DFT results

pristine TiN(100), surface N atom (bonded to 5 Ti, and to Ru of the adsorbate; 0.2 Å below the adsorbate-free surface's top heavy atom) beside the adsorbed product of the step RuCp2 → Ru(C5H5)* + C5H5*, coverage 0.86 per nm² by r²SCAN ΔSCF on r²SCAN+rVV10 geometries (remark: its lab check passed, but had no case like this; the product may have lower forms) → EB(N 1s) (EF = 0, calibrated to one experimental line) 397.69 eV, ΔBE(N 1s) vs. the substrate peak 0.47 eV, N 1s BE shift from the substrate line (initial-state part only) 0.37 eV, final-state term of ΔEB(N 1s) relative to the substrate peak 0.10 eV
MgCu2-type SrAl2, r2SCAN structure by HSE06 + Boltzmann transport with a constant mean free path (remark: the same calculation in r2SCAN missed its lab check) → ordinary Hall effect (OHE) coefficient at 295 K (weak field, negative for electrons) 3.95 ×10⁻¹⁰ m³/C
the gas-phase dissociative ionization e⁻ + MoF2Cl3 → MoF2Cl2 + Cl⁺ + 2 e⁻ by B2GP-PLYP-D3(BJ)//ωB97X-D3(BJ) (remark: not checked against measurements) → 0 K thermochemical threshold energy 15.26 eV
initially bare Al(110), after adsorbing 2.2 O per nm², removal of one surface atom as AlO(g), 0.90 nm² cell by r²SCAN+rVV10 (remark: not checked against measurements; an upper bound) → E_removal (easiest site found, any ligands from the surface) 5.71 eV
neutral complex [In(C3H2O4)(OH)(H2O)3] in water, octahedral, singlet, ligand bound by 2 carboxyl O; ligand, in any protonation state: malonate by B3LYP-D4/C-PCM with no outer waters → maximum harmonic frequency ω_max 3813 cm-1
8-cation-layer free-standing (100) slab of NaCl-type MgO (Fm-3m), 2×2 cell, with 1 NH3 taken up on each face per 35 Å² cell by PBEsol on r²SCAN+rVV10 geometries (remark: not checked against measurements) → surface energy per unit area (mean of both faces, relative to the crystal and free NH3 at 0 K) 0.78 J m⁻², energy relative to the bulk rock salt (Fm-3m) phase and free NH3 at 0 K 106.5 meV per cation, [E(slab + n NH3) − E(bare slab) − n E(NH3)]/n -0.485 eV
amorphous TiO2 with 4.1 OH per nm², reaction O-H* + MoO2Cl2 → O-MoO2Cl* + HCl at a full inhibitor layer of 3-hexyne (bound by hexyne + H* → C6H11*; 2.7 per nm²), less one molecule per cell,, 1.46 nm² cell by HSE06-D3(BJ)//r²SCAN+rVV10 (remark: not checked against measurements; an unconfirmed saddle; one patch of a glass that a learned potential made) → ETS relative to the separated reactants -1.06 eV, ΔE‡ (from the adsorbed state) -0.03 eV, increase in TS energy caused by the inhibitor, relative to the uninhibited surface, each at its best site 0.00 eV
diamond (carbon), aluminum interstitial defect, charge +2, 1 unpaired electron, no free-carrier scattering, 1e20 defects/cm³ by PBEsol (partly with r²SCAN force constants) + T-matrix and Boltzmann transport (remark: the same calculation in r2SCAN missed its lab check on dopants that give free carriers; leaves out scattering by the defect's spin or reorientation; from a small supercell, whose images affect the defect strongly) → lattice thermal conductivity at 300 K with defect scattering from force-constant changes only (defect mass neglected) 662 W/(m K)